Simulation summary

Crystal & Space group & Case & Functional & Migration barrier for Mg by vacancies along the easiest path [eV] \\
\hline
CaMg$_2$P$_2$ (calcium magnesium phosphide) & P-3m1, no. 164 & ion: Mg, by: vacancy, directions: 1 & r²SCAN (on a learned potential's structures, which DFT didn't relax again where its forces were small, with any size correction from that potential's own relaxations) & 0.62 \\